Calculated properties

We ran HSE06 on an O vacancy with 2 N in place of 2 O beside it near the interface of amorphous Al2O3 on amorphous InGaZn4O7 (0.2 Å into the amorphous Al2O3 from interface 1) (remark: one site in one model; one charge is only metastable; includes a wider rearrangement of the stack; this method missed its lab check) and found that its defect level (0/-1) above E_V of a-InGaZn4O7 is 3.49 eV.

We ran TASK on an O vacancy with added H near the interface of amorphous HfO2 on amorphous InGaZn4O7 (0.6 Å into the amorphous InGaZn4O7 from interface 1) (remark: one site in one model; a metastable level in HSE06; the glass itself may hold the carrier; the passivant doesn't stay bonded at the defect; includes a wider rearrangement of the stack; its depth differs with its charge; the same calculation in HSE06 missed its lab check) and found that its defect level (+2/+1) above E_V of a-InGaZn4O7 is 0.30 eV.